crystal & system & theory & remark & result \\
\hline
Y2Si2O7 in the amorphous state & one H2 molecule & r2SCAN on r2SCAN+rVV10 geometries & not checked against measurements; a learned potential made the glass & binding energy at the deepest site in the host (free gas as zero, negative if bound, median across 5 cells) 0.03 eV \\
Ga2O3 in the amorphous state & one triplet O2 molecule & r2SCAN on r2SCAN+rVV10 geometries & not checked against measurements; a learned potential made the glass; the search can miss sites where the gas takes an electron or reacts & binding energy at the deepest site in the host (free gas as zero, negative if bound, median across 5 cells) 0.92 eV \\
As2Se3 in the amorphous state & one Ar atom & r2SCAN on r2SCAN+rVV10 geometries & not checked against measurements; a learned potential made the glass & binding energy at the deepest site in the host (free gas as zero, negative if bound, median across 5 cells) 0.17 eV \\
amorphous SiOₓ with x = 1.5 (modelled as Si44O66) & one NH3 molecule & r2SCAN+rVV10 & not checked against measurements; the glass is a bond-switching model & binding energy at the deepest site in the host (free gas as zero, negative if bound, median across 5 cells) -0.69 eV; ZPE-corrected solution energy at the most stable site (relative to the free gas, negative if bound, median of 5 cells) -0.56 eV \\
amorphous TiSi2O6 & one CO molecule & r2SCAN+rVV10 & not checked against measurements; a learned potential made the glass; in some cells counted from a lower form of the glass & binding energy at the deepest site in the host (free gas as zero, negative if bound, median across 5 cells) -0.41 eV; ZPE-corrected solution energy at the most stable site (relative to the free gas, negative if bound, median of 5 cells) -0.35 eV \\
Ta2O5 in the amorphous state & one triplet O2 molecule & r2SCAN+rVV10 & not checked against measurements; a learned potential made the glass; the search can miss sites where the gas takes an electron or reacts & binding energy at the deepest site in the host (free gas as zero, negative if bound, median across 5 cells) -0.07 eV; ZPE-corrected solution energy at the most stable site (relative to the free gas, negative if bound, median of 5 cells) -0.02 eV \\